DFT results

With DFT-r2SCAN, we obtain for the (100) face of La₁₆YIr₁₅O₄₈ (space group P1̄) a surface formation energy of 1.49 J/m2.
Calculations on the (111) face of γ2-AuZn₃ (another cut of the same face) with DFT-r2SCAN yield a surface formation energy of 0.98 J/m2.